Computed values

formula & space group & system & theory & adsorption energy of CH3 on an anion [eV] \\
\hline
CaV2O6 & C2/m & (20-1) surface, on: anion & r2SCAN meta-GGA & 0.93 \\
KGe2V3O9 & P63/mmc & (0001) surface, on: anion & r²SCAN+U & 0.07 \\